hydrogen interstitial (H_i) in the vicinity of the monolayer WS2/a-HfO2 interface, 0.4 Å inside 1L WS2 from interface #1, 1 O neighbours at charge +1, 1 Hf neighbours at charge -1
functional: HSE06+D3(BJ)
remark: one site in one model; one charge is only metastable; this method missed its lab check; includes rebonding
vertical level above valence band of monolayer WS2 (charge 0 to +1): 0.46 eV
relaxation energy after the vertical transition (charge 0 to +1): 3.52 eV
mass-weighted displacement ΔQ between the charge states (+1/0): 5.7 amu^½ Å